Compound  Symmetry  Case  Theory  Result
Rb$_2$HgC$_4$N$_4$  #141  neutral oxygen interstitial defect (O$_{i}$), 44-atom cell, μ$_i$ = μ$_i$(pure element)  r2SCAN+rVV10  defect formation energy 2.53 eV
BeZnS2  Cm  (010) surface, 5.4 Å film  HSE06  ionization potential 6.95 eV
TaTi$_3$Ru$_2$Rh$_2$Co$_4$Al$_4$  #42  -  WC  calculated band gap 0.00 eV
Co$_4$PdNi (11$\bar{2}$0) surface  #187  thickness t = 5.1 Å  BEEF-vdW  net moment 1.35 μB per atom
TiMo$_6$Al  #12  neutral molybdenum-site vacancy (V$_{Mo}$) (next to 2 Al, 4 Mo and 2 Ti), 24-atom simulation cell  LDA  density of states within about 0.4 eV of the Fermi level 0.791 states/eV per atom
BaMgGe  #62  -  mBEEF  hole mass (harmonic mean over directions) 0.308 m_e
TaNb9  P4/mmm  (101) surface, 12.8 Å film  HISS  work function 3.57 eV
NbSn (001) surface  #63  thickness t = 17.7 Å  MS-PBEl  work function 3.70 eV
V$_4$Al$_3$ (100) surface  #139  thickness t = 4.7 Å  HISS  work function 3.37 eV
Ti$_3$Pd$_5$  #123  lead atom occupying a titanium lattice site (Pb$_{Ti}$) (next to 10 Pd and 4 Ti), sublattice concentration 1/12  BEEF-vdW  density of states within about 0.4 eV of the Fermi level 0.854 states/eV per atom
Br6K2RbSb  R3  chlorine substitutional on bromine (site 2 of 2), 1 in 18  HSE06  substitution energy -0.26 eV
Ba3AlSn2O9  P-3m1  neutral Sn vacancy, 30-atom cell, from the pure elements  PET-OMat-S (machine-learned potential)  defect formation energy 8.62 eV